* one O₂ molecule on defect-free suspended single-layer InSe: r2SCAN+rVV10 (remark: r2SCAN+rVV10 missed its lab check on the few such cases measured; bonds of the sheet break open; one such state, which may not be the lowest) dissociative adsorption energy E_ads,diss, referenced to the gas-phase molecule -3.68 eV
* one Ar atom on free-standing monolayer 1H-MoS2 with a vacancy of one Mo and three of its S neighbours (cut from the upper face): r2SCAN+rVV10 (remark: r2SCAN+rVV10 missed its lab check on the few such cases measured; the defect has reconstructed, with an atom moved to another site) E_TS − E_sheet − E_gas for permeation 4.04 eV, upper-side physisorption energy E_ads, negative for binding -0.115 eV, ΔE (in-pore well, vs. free gas) -0.149 eV, adsorption energy (in its physisorption well on the way out below, negative if bound) -0.164 eV, activation energy E_a for passing through the sheet, starting from the upper-side physisorption well 4.16 eV, barrier from the energy minimum inside the pore to the highest point along the translocation pathway 4.19 eV
* lone H₂ molecule on pristine, unsupported monolayer 1H-WS₂: RPBE-D3(0) on r2SCAN+rVV10 geometries (remark: r2SCAN+rVV10 missed its lab check on the few such cases measured; bonds of the sheet break open; one such state, which may not be the lowest) dissociative adsorption energy E_ads,diss, referenced to the gas-phase molecule 2.82 eV
* one H₂ molecule on free-standing monolayer 1H-MoS₂ with a hole of one ring (three Mo and three S columns): RPBE-D3(0) on r2SCAN+rVV10 geometries (remark: r2SCAN+rVV10 missed its lab check on the few such cases measured; the empty sheet may be in a higher spin state; one such state, which may not be the lowest) energy of the chemisorbed state relative to the free gas molecule -0.49 eV
* single Ne atom on a freestanding 1H-WSe₂ monolayer with one Se vacancy in the top surface: rev-vdW-DF2 on r2SCAN+rVV10 geometries (remark: r2SCAN+rVV10 missed its lab check on the few such cases measured; new bonds form within the sheet) ΔE (in-pore well, vs. free gas) 2.85 eV
* single NO molecule on a free-standing h-BN monolayer containing a ten-atom hole of two fused rings, with one H on each of its 8 rim atoms, the two faces of the relaxed defect are inequivalent, one labelled upper: HSE06-D3(BJ) on r2SCAN+rVV10 geometries (remark: r2SCAN+rVV10 missed its lab check on the few such cases measured; partly strain, at r2SCAN+rVV10's lattice constant) E_TS − E_sheet − E_gas for permeation 0.197 eV, barrier to pass through the sheet from its deepest physisorption well 0.337 eV